adsorbate-free Al (111) facet, N atom (bonded to 2 C and Hf; one of 2 alike) of intact adsorbed HfCp(NMe2)3, at a coverage of 0.91/nm²; r²SCAN+rVV10; internuclear distance of the nitrogen-carbon bond: 1.45 angstrom; internuclear distance of the nitrogen-hafnium bond: 2.05 angstrom; height above the topmost non-hydrogen atom of the adsorbate-free surface: 6.0 angstrom